Calculated properties

amorphous Si3N4 with 4.3 NH2/nm² and 4.3 NH/nm² vs amorphous SiO2 with 4.1 OH/nm², initial uptake of bis(cyclopentadienyl)dimethylhafnium with no inhibitor, precursor gas at 10 Pa; transition-state theory on ωB97M-V//r2SCAN+rVV10 (no better than guessing on published processes) (remark: r2SCAN+rVV10 missed its lab check on sticking probabilities; first steps on ideal surfaces, not a film's selectivity; one patch of a glass that a learned potential made; the slab has a lower form; this approach missed its lab check on selectivity); decadic logarithm of the uptake rate ratio r(Si3N4)/r(SiO2) at 150 °C: -9.0; decadic logarithm of the uptake rate ratio r(Si3N4)/r(SiO2) at 250 °C: -8.4; decadic logarithm of the uptake rate ratio r(Si3N4)/r(SiO2) at 350 °C: -7.6
hexagonal tantalum diboride [P6/mmm], Cu diffusion by exchange with a vacancy, replacing tantalum, with a tantalum-site vacancy as its partner; HSE06 on r2SCAN geometries (remark: not checked against measurements; a hybrid on so coarse a k-mesh is unreliable in a metal; activation energies built on it missed their lab check); migration energy in the (001) plane: 5.51 eV; peak energy of the highest impurity–vacancy exchange step, measured from the most strongly bound impurity–vacancy pair: 5.51 eV